Computed values

Crystal, Space group, System, Theory, Remark, Surface energy γ [J/m2]
tetragonal silver bifluoride (AgHF2), P4/mbm, (001) surface, r2SCAN, may be polar, 1.09